At the PBE0-D3(BJ)/SMD//B3LYP-D4 with 12 explicit outer waters level, the aqueous equilibrium [Fe(C3H2O4)(H2O)4] + C3H2O4²⁻ ⇌ [Fe(C3H2O4)2(H2O)2]²⁻ + 2 H2O (ligand, in any protonation state: malonate) (remark: the same calculation in ωB97M-V/SMD missed its lab check; the method's mean absolute error on like measurements is 3.3 log units) shows a log10 of the stability constant at 25 °C of 5.4.
At the LC-ωPBE-D3(BJ)/SMD//B3LYP-D4 with no outer waters level, aqueous complex formation ([Hg(C2H8N2)(H2O)3]^2+ + C2H8N2 = [Hg(C2H8N2)2]^2+ + 3 H2O) (ligand, in any protonation state: ethylenediamine) (remark: the same calculation in ωB97M-V/SMD missed its lab check; the method's mean absolute error on like measurements is 10.4 log units) shows a log10 of the stability constant at 25 °C of 19.9.
According to ωB97M-V/SMD//B3LYP-D4 with 12 explicit outer waters, the aqueous equilibrium [Rh(H2O)6]³⁺ + C3H2O4²⁻ ⇌ [Rh(C3H2O4)(H2O)4]⁺ + 2 H2O (ligand, in any protonation state: malonate) (remark: this method missed its lab check; the method's mean absolute error on like measurements is 2.5 log units) has a log10 of the stability constant at 25 °C of 14.7 and a ΔrG° at 25 °C of -84.2 kJ mol⁻¹.
According to LC-ωPBE-D3(BJ)/SMD//B3LYP-D4 with no outer waters, the conversion of aqueous [Co(CH2N5)(H2O)5]²⁺ to [Co(CH2N5)(CH3N5)(OH)(H2O)3]⁺ by uptake of CH2N5⁻ and loss of H2O (ligand, in any protonation state: 5-aminotetrazolate) (remark: the same calculation in ωB97M-V/SMD missed its lab check; the method's mean absolute error on like measurements is 10.4 log units; a ligand is largely a radical, so the oxidation state is only formal) has a log10 of the stability constant at 25 °C of 10.5.
At the ωB97M-V/SMD//B3LYP-D4 with no outer waters level, the addition of one C2H4NO2⁻ ligand to [Pt(C2H4NO2)(H2O)2]⁺ in water to form neutral [Pt(C2H4NO2)2] with loss of 2 H2O (ligand, in any protonation state: glycinate) (remark: this method missed its lab check; the method's mean absolute error on like measurements is 9.3 log units) shows a log10 of the stability constant at 25 °C of 23.9 and a ΔrG° at 25 °C of -136.7 kJ mol⁻¹.
According to ωB97M-V/SMD//B3LYP-D4 with no outer waters, the aqueous equilibrium [Pt(NO3)(H2O)3]⁺ + NO3⁻ ⇌ [Pt(NO3)2(H2O)2] + H2O (ligand, in any protonation state: nitrate) (remark: this method missed its lab check; the method's mean absolute error on like measurements is 9.3 log units) has a log10 of the stability constant at 25 °C of 2.7 and a ΔrG° at 25 °C of -15.6 kJ mol⁻¹.
At the r²SCAN-D4/SMD//B3LYP-D4 with no outer waters level, the aqueous equilibrium [Ti(H2O)6]³⁺ + SO4²⁻ ⇌ [Ti(SO4)(H2O)5]⁺ + H2O (ligand, in any protonation state: sulfate) (remark: the same calculation in ωB97M-V/SMD missed its lab check; the method's mean absolute error on like measurements is 10.1 log units) shows a log10 of the stability constant at 25 °C of 19.4.
At the r²SCAN-D4/SMD//B3LYP-D4 with 12 explicit outer waters level, the reaction [Bi(H2O)8]³⁺ + Br⁻ ⇌ [BiBr(H2O)7]²⁺ + H2O in aqueous solution (remark: the same calculation in ωB97M-V/SMD missed its lab check; the method's mean absolute error on like measurements is 2.9 log units) shows a log10 of the stability constant at 25 °C of -0.5.
At the ωB97M-V/C-PCM//B3LYP-D4 with no outer waters level, the equilibrium [Y(H2O)8]³⁺ + C10H12N2O8⁴⁻ ⇌ [Y(C10H12N2O8)(H2O)2]⁻ + 6 H2O in aqueous solution (ligand, in any protonation state: ethylenediaminetetraacetate) (remark: the same calculation in ωB97M-V/SMD missed its lab check) shows a log10 of the stability constant at 25 °C of 68.6.
According to ωB97M-V/C-PCM//B3LYP-D4 with no outer waters, the aqueous equilibrium [Au(SO4)(H2O)]⁻ + SO4²⁻ ⇌ [Au(SO4)2]³⁻ + H2O (ligand, in any protonation state: sulfate) (remark: the same calculation in ωB97M-V/SMD missed its lab check) has a log10 of the stability constant at 25 °C of 8.6.
According to ωB97M-V/C-PCM//B3LYP-D4 with no outer waters, the aqueous equilibrium [Ga(H2O)6]³⁺ + C7H4O3²⁻ ⇌ [Ga(C7H4O3)(H2O)4]⁺ + 2 H2O (ligand, in any protonation state: salicylate) (remark: the same calculation in ωB97M-V/SMD missed its lab check) has a log10 of the stability constant at 25 °C of 49.3.
According to PBE0-D3(BJ)/SMD//B3LYP-D4 with no outer waters, the aqueous complexation reaction [Mn(C2H3N3)(H2O)5]2+ + C2H3N3 = [Mn(C2H3N3)2(H2O)4]2+ + H2O (ligand, in any protonation state: 1,2,4-triazole) (remark: the same calculation in ωB97M-V/SMD missed its lab check; the method's mean absolute error on like measurements is 10.0 log units) has a log10 of the stability constant at 25 °C of 0.1.
At the r²SCAN-D4/SMD//B3LYP-D4 with no outer waters level, the reaction [Al(C3H2O4)2(H2O)2]⁻(aq) + C3H2O4²⁻(aq) ⇌ [Al(C3H2O4)3]³⁻(aq) + 2 H2O (ligand, in any protonation state: malonate) (remark: the same calculation in ωB97M-V/SMD missed its lab check; the method's mean absolute error on like measurements is 10.1 log units) shows a log10 of the stability constant at 25 °C of 12.5.
At the ωB97M-V/SMD//B3LYP-D4 with no outer waters level, the displacement of 3 H2O from aqueous [Ga(H2O)6]³⁺ by one C4H13N3 to form [Ga(C4H13N3)(H2O)3]³⁺ (ligand, in any protonation state: diethylenetriamine) (remark: this method missed its lab check; the method's mean absolute error on like measurements is 9.3 log units) shows a log10 of the stability constant at 25 °C of 27.5 and a ΔrG° at 25 °C of -156.9 kJ mol⁻¹.
At the ωB97M-V/SMD//B3LYP-D4 with no outer waters level, the aqueous equilibrium [Zn(C2H3O2)2(H2O)4] + C2H3O2⁻ ⇌ [Zn(C2H3O2)3(H2O)3]⁻ + H2O (ligand, in any protonation state: acetate) (remark: this method missed its lab check; the method's mean absolute error on like measurements is 9.3 log units) shows a log10 of the stability constant at 25 °C of 3.8 and a ΔrG° at 25 °C of -21.8 kJ mol⁻¹.
According to DLPNO-CCSD(T)/CBS//B3LYP-D4 plus ωB97M-V/SMD solvation with no outer waters, the complexation reaction [ZnI(H2O)5]⁺ + I⁻ → [ZnI2(H2O)2] + 3 H2O in water (remark: the same calculation in ωB97M-V/SMD missed its lab check; the method's mean absolute error on like measurements is 9.5 log units) has a log10 of the stability constant at 25 °C of 9.6.
According to r²SCAN-D4/SMD//B3LYP-D4 with 12 explicit outer waters, the reaction [Fe(C2O4)(H2O)4] + C2O4²⁻ ⇌ [Fe(C2O4)2(H2O)2]²⁻ + 2 H2O in aqueous solution (ligand, in any protonation state: oxalate) (remark: the same calculation in ωB97M-V/SMD missed its lab check; the method's mean absolute error on like measurements is 2.9 log units) has a log10 of the stability constant at 25 °C of 4.3.
At the r²SCAN-D4/SMD//B3LYP-D4 with 12 explicit outer waters level, the aqueous complexation reaction [Cu(NH2OH)2(H2O)4]2+ + NH2OH = [Cu(NH2OH)3(H2O)3]2+ + H2O (ligand, in any protonation state: hydroxylamine) (remark: the same calculation in ωB97M-V/SMD missed its lab check; the method's mean absolute error on like measurements is 2.9 log units) shows a log10 of the stability constant at 25 °C of 4.4.
According to ωB97M-V/C-PCM//B3LYP-D4 with no outer waters, the reaction [In(C6H5N3)(H2O)5]³⁺ + C6H5N3 ⇌ [In(C6H5N3)2(H2O)4]³⁺ + H2O in aqueous solution (ligand, in any protonation state: benzotriazole) (remark: the same calculation in ωB97M-V/SMD missed its lab check) has a log10 of the stability constant at 25 °C of 2.4.
According to ωB97M-V/SMD//B3LYP-D4 with 12 explicit outer waters, the aqueous equilibrium [Pt(SO4)(H2O)3] + SO4²⁻ ⇌ [Pt(SO4)2(H2O)2]²⁻ + H2O (ligand, in any protonation state: sulfate) (remark: this method missed its lab check; the method's mean absolute error on like measurements is 2.5 log units) has a log10 of the stability constant at 25 °C of 1.7 and a ΔrG° at 25 °C of -10.0 kJ mol⁻¹.
At the ωB97M-V/SMD//B3LYP-D4 with 12 explicit outer waters level, the addition of one C2H4NO2⁻ ligand to [Fe(C2H4NO2)(H2O)4]⁺ in water to form neutral [Fe(C2H4NO2)2(H2O)2] with loss of 2 H2O (ligand, in any protonation state: glycinate) (remark: this method missed its lab check; the method's mean absolute error on like measurements is 2.5 log units; a structure keeps a stray imaginary mode) shows a log10 of the stability constant at 25 °C of 7.7 and a ΔrG° at 25 °C of -43.9 kJ mol⁻¹.
According to ωB97M-V/SMD//B3LYP-D4 with 12 explicit outer waters, aqueous complex formation ([Ce(C5H7O2)(H2O)6]^2+ + C5H7O2^- = [Ce(C5H7O2)2(H2O)4]^+ + 2 H2O) (ligand, in any protonation state: acetylacetonate) (remark: this method missed its lab check; the method's mean absolute error on like measurements is 2.5 log units) has a log10 of the stability constant at 25 °C of 9.0 and a ΔrG° at 25 °C of -51.7 kJ mol⁻¹.
At the PBE0-D3(BJ)/SMD//B3LYP-D4 with no outer waters level, the aqueous equilibrium [Hg(NH2OH)(H2O)5]²⁺ + NH2OH ⇌ [Hg(NH2OH)2(H2O)3]²⁺ + 2 H2O (ligand, in any protonation state: hydroxylamine) (remark: the same calculation in ωB97M-V/SMD missed its lab check; the method's mean absolute error on like measurements is 10.0 log units) shows a log10 of the stability constant at 25 °C of 10.3.
At the ωB97M-V/SMD//B3LYP-D4 with no outer waters level, the conversion of aqueous [Cr(C2H3O2)(H2O)5]²⁺ to [Cr(C2H3O2)2(H2O)4]⁺ by uptake of C2H3O2⁻ and loss of H2O (ligand, in any protonation state: acetate) (remark: this method missed its lab check; the method's mean absolute error on like measurements is 9.3 log units) shows a log10 of the stability constant at 25 °C of 11.8 and a ΔrG° at 25 °C of -67.5 kJ mol⁻¹.